{"formula": "β-Si3N4(10-10) surface with 4.5 NH2 groups and 4.5 NH groups per nm²", "case": "etch step (*N)Si(OH)3 + H2O(g) + H2O(g) → *NH + H2O(g) + Si(OH)4(g) (H2O breaking the last Si-N back bond, with a second H2O as the proton's relay; once the site has reacted with 2 H2O; the site also has a dative bond to *NH2), cell area 1.32 nm²", "xc": "r2SCAN+rVV10", "length of the new N-H bond in the product [Å]": 1.01}